First-principles data

[r2SCAN+U] trigonal CsLiNpBr6 (P-31c): formation energy from the elements = -1.78 eV/atom
[DFT (r2SCAN)] orthorhombic W2NiRh (Pmm2): formation energy from the elements = -0.02 eV/atom